Computed values

Crystal & Symmetry & Case & Functional & Remark & Result \\
\hline
O solute atom at the Σ9 (221) symmetric tilt grain boundary about the [11̄0] axis in body-centred cubic Mo & - & one solute atom per 0.89 nm² & DFT-r2SCAN & this method missed its lab check & ΔE_seg for the lowest-energy segregation site, bulk Mo interstitial reference (negative = attractive) -2.85 eV \\
CO₂ on Al/Sc-terminated Al₃Sc(111) & - & - & detailed balance with unit sticking on optB88-vdW//rev-vdW-DF2 & the same calculation in rev-vdW-DF2 missed its lab check on binding energies & log10 k_des (s⁻¹) at 200 °C 2.6; log10 k_des (s⁻¹) at 300 °C 5.1; log10 k_des (s⁻¹) at 400 °C 6.8 \\
(Zn, Nb)-codoped GaN in the rocksalt structure (33.3% and 16.7% of cation sites, respectively) & - & stress-free, one quasi-random Ga24Zn16Nb8N48 cell & r2SCAN+rVV10 & - & effective coordination number around Ga 5.6; mean bond length around Ga 2.103 angstrom; effective coordination number around Nb 5.2; mean bond length around Nb 2.073 angstrom; effective coordination number around Zn 5.7; mean bond length around Zn 2.195 angstrom \\
initially bare NiAl(110), after adsorbing 13.0 Br per nm² & - & 0.92 nm² cell & RPBE//r2SCAN+rVV10 & a rebuilt layer, which a real surface needn't reach; r2SCAN+rVV10 missed its lab check on level shifts & Φ 5.84 eV; Δφ vs. the unmodified surface 1.22 eV \\
the aqueous equilibrium [Zn(C3H4N2)(H2O)5]²⁺ + C3H4N2 ⇌ [Zn(C3H4N2)2(H2O)4]²⁺ + H2O & - & ligand, in any protonation state: imidazole & ωB97M-V/C-PCM//B3LYP-D4 with no outer waters & the same calculation in ωB97M-V/SMD missed its lab check & log₁₀ K_bind (25 °C) 6.2 \\
8-formula-unit SrTiO₃ perovskite supercell with 4 Ca substituted for Sr & - & one quasi-random cell, (001) film clamped to the lattice of SrMoO3, space group Pm, pseudocubic axes a ≤ b & DFT (LDA) & not checked against measurements; for one orientation of the dopants & a-axis length 3.919 angstrom; lattice parameter b 3.919 angstrom; c-axis lattice constant 3.740 angstrom; volume per f.u. 57.44 Å3 \\
HN(CH3)2 adsorbed on Ru(10-11) & - & - & optB88-vdW//rev-vdW-DF2 & the same calculation in rev-vdW-DF2 missed its lab check & adsorbate binding energy (negative = attractive) -1.54 eV; reaction energy to form it from the gases CH₄, NH₃ and H₂ 0.34 eV \\
rock-salt TiC & - & - & r2SCAN + Boltzmann transport with electron-phonon scattering & this method missed its lab check on Hall coefficients for a constant mean free path & normal Hall coefficient at 295 K (low field, negative for n-type conduction) 0.791 ×10⁻¹⁰ m³/C; 295 K carrier Hall mobility (phonon scattering only) 6.9 cm²/(V s) \\
Pt_2 on α-Al₂O₃(0001) with 15.3 μ-OH per nm² (hydroxylated surface) & - & lowest form found, unreacted with the surface & rev-vdW-DF2 & the same calculation in r2SCAN+rVV10 missed its lab check & average adatom–adatom binding energy per atom of the cluster, isolated-adatom reference (positive = attractive) 0.81 eV; E_detach (one atom to an isolated adatom) 1.63 eV; energy per atom relative to the bulk metal 3.05 eV \\
gaseous MoI3 & - & 10 Pa in 100 Pa of N2 & unimolecular rate theory on ωB97M(2)//PBE0-D3(BJ) & the same calculation in ωB97M-V missed its lab check on main-group rates & log10 of an upper bound on the summed rates of all one-step unimolecular decomposition channels in s⁻¹ at 100 °C -22.1; log10 of an upper bound on the summed rates of all one-step unimolecular decomposition channels in s⁻¹ at 200 °C -14.9; log10 of an upper bound on the summed rates of all one-step unimolecular decomposition channels in s⁻¹ at 300 °C -10.3; log10 of an upper bound on the summed rates of all one-step unimolecular decomposition channels in s⁻¹ at 400 °C -7.2; temperature at which the upper bound on the total single-step unimolecular decomposition rate constant reaches 0.01 s⁻¹ 685 °C \\
half-Heusler SnAuMg & #216 & averaged over orientations, single crystal with fully diffuse surfaces & r2SCAN + a Boltzmann size-effect model & not checked against measurements; its bulk resistivity comes from a calculation that missed its lab check & electrical resistivity at T = 295 K for a square cross-section interconnect line with 5 nm width 30.6 μΩ·cm; electrical resistivity at T = 295 K for a square cross-section interconnect line with 10 nm width 19.0 μΩ·cm; electrical resistivity at T = 295 K for a square cross-section interconnect line with 20 nm width 13.0 μΩ·cm; electrical resistivity at T = 295 K for a square cross-section interconnect line with 50 nm width 9.46 μΩ·cm \\
rearranged bare β-Ga₂O₃(010) after HF adsorption to a coverage of 7.3 nm⁻² & - & 1.37 nm² cell & r2SCAN+rVV10 & a rebuilt layer, which a real surface needn't reach & average Bader charge, before surface modification, on surface O atoms that receive 1 added H -1.27 e; mean QTAIM (Bader) atomic charge of surface O in the modified surface, 1 added H attached -1.29 e; initial mean bond distance to back-bonded Ga neighbors, intact bonds, for surface O that takes up 1 added H 1.917 angstrom; mean d(O–Ga) of intact back bonds, post-modification, surface O with 1 added H 1.944 angstrom \\
amorphous 1:1:2 indium-gallium-zinc oxide & - & Zn atom (bonded to 4 O; 3.95 Å from the defect) at interstitial H (charge +1; as a hydroxyl; nearest metals Zn at 2.3 Å, In at 2.6 Å, In at 2.8 Å, Ga at 2.8 Å and Zn at 3.3 Å) & HSE06 on r2SCAN geometries & such values missed their lab check; a learned potential made the glass & ⁶⁷Zn quadrupolar coupling constant C_Q 21.2 MHz \\
YPd & Cmcm & r2SCAN structure, axes a < c < b & r2SCAN+SOC & - & ballistic-limit conductance per cross-sectional area, current crossing the (001) plane 0.724 ×10¹⁵ S/m²; ballistic-limit conductance per cross-sectional area, current crossing the (100) plane 0.565 ×10¹⁵ S/m²; ballistic-limit conductance per cross-sectional area, current crossing the (010) plane 0.403 ×10¹⁵ S/m²; ballistic-limit conductance per cross-sectional area, current crossing the (110) plane 0.568 ×10¹⁵ S/m²; ballistic-limit conductance per cross-sectional area, current crossing the (101) plane 0.681 ×10¹⁵ S/m²; ballistic-limit conductance per cross-sectional area, current crossing the (011) plane 0.682 ×10¹⁵ S/m² \\
clean W(110) surface & - & reaction Hf(NMe2)4 → C8H23HfN4* + H* (by C-H scission; Hf(NMe2)4 = tetrakis(dimethylamido)hafnium) at a full inhibitor layer of hexanethiol (bound by HexSH → C6H13S* + ½ H2; 6.1 per nm²), 1.48 nm² cell, gas at 10 Pa & transition-state theory on optB88-vdW//r2SCAN+rVV10 & not checked against measurements; from a constrained structure, not a true saddle; the final products' energy is unknown; the inhibitors move aside, over an unknown barrier; with estimated vibrations & log10 of the net rate per site in s⁻¹ at 150 °C, ignoring competing reactions -132.6; log10 of the net rate per site in s⁻¹ at 250 °C, ignoring competing reactions -108.5; log10 of the net rate per site in s⁻¹ at 350 °C, ignoring competing reactions -92.2 \\
gas-phase ion-pair formation e⁻ + ZnMe(GeH3) → Zn(GeH3)⁺ + CH3⁻ + e⁻ & - & - & r2SCAN-D4//ωB97X-D3(BJ) & not checked against measurements & thermochemical threshold Eth(0 K) 9.96 eV \\
the reaction HCO* → CO* + H* on Si-terminated C49-TiSi2(021) (axes a < c < b) & - & - & harmonic transition-state theory on optB88-vdW//rev-vdW-DF2 & the same calculation in rev-vdW-DF2 missed its lab check on barriers & log10 of the rate constant of the forward reaction in s⁻¹ at 200 °C 4.1; log10 of the rate constant of the forward reaction in s⁻¹ at 300 °C 5.6; log10 of the rate constant of the forward reaction in s⁻¹ at 400 °C 6.7; log10(k_rev/s⁻¹) at 300 °C, per site at unit coverages 3.6 \\
bare Si(100) p(2×2) surface with tilted dimers & - & C atom (bonded to 3 H and Al) of intact adsorbed AlHMe2, coverage 0.85 per nm² & HSE06 ΔSCF on r2SCAN+rVV10 geometries & not checked against measurements; at best metastable, as a reacted form is lower & core-level C 1s binding-energy shift (relative to C bonded to 3 H and Al in gaseous AlHMe2) -0.53 eV \\
AlH₂(N(CH₃)₃)* → AlH₂* + N(CH₃)₃* on the Rh(111) surface & - & - & rev-vdW-DF2 & - & dTS(Al-N), breaking bond 3.28 angstrom; modulus of the imaginary harmonic frequency of the transition structure on a rigid slab 66 cm^-1; total net Bader charge of the adsorbed species in the TS geometry 1.09 e; zero-point energy contribution to the forward activation barrier -0.08 eV \\
Al(N(CH₃)₂)(C₂H₅)₂(ad) dissociation to Al(C₂H₅)₂(ad) + N(CH₃)₂(ad) over Al₃Ti(110) (Al termination) & - & - & r2SCAN+rVV10//rev-vdW-DF2 & the same calculation in rev-vdW-DF2 missed its lab check & activation energy from the adsorbed reactant 1.12 eV; transition-state energy relative to the gas-phase reactant -0.86 eV \\
ordered Ge₀.₂₅Si₀.₇₅ & #115 & Mg incorporated on the Ge sublattice, an ordered alloy & r2SCAN with HSE06 band edges & a charge may not be stable; this method missed its lab check & (-1/-2) defect level above the top of the valence band 0.76 eV; (-1/-2) defect level below the bottom of the conduction band 0.17 eV \\
Pt 6-atom cluster supported on TiN(111) with a complete NH layer occupying the next layer of N sites & - & lowest flat-lying form & r2SCAN+rVV10 & a lower flat form between the capping groups may have been missed; an idealized termination & smallest Pt-Pt separation within the cluster 2.46 angstrom; distance to the nearest surface H atom 1.97 angstrom; cluster net charge from Bader analysis -0.85 e; cluster net spin magnetic moment from Hirshfeld analysis 0.0 Bohr magnetons; binding energy of the cluster to the surface, relative to the free cluster in the same frozen geometry (positive if bound) 3.41 eV \\
bromellite (BeO) & - & B incorporated on the Be sublattice adjacent to an interstitial H atom, charge -2, C1 symmetry, atom: the defect's H, with 1 B as neighbours & DFT-r2SCAN & - & Einstein wavenumber ν̃_E in the stiffest direction with the remaining atoms held fixed 2908 cm^-1; Einstein wavenumber along the intermediate principal axis (all other atoms fixed) 1272 cm^-1; Einstein wavenumber along the softest principal axis (all other atoms fixed) 1087 cm^-1 \\
aqueous conversion of [CoF3(H2O)2]⁻ (trigonal bipyramidal, quartet) to [CoF3(H2O)]⁻ (tetrahedral, quartet) & - & balanced by liquid water & LC-ωPBE-D3(BJ)/SMD//B3LYP-D4 with no outer waters & not checked against measurements & standard Gibbs energy change at 25 °C -14.8 kJ/mol \\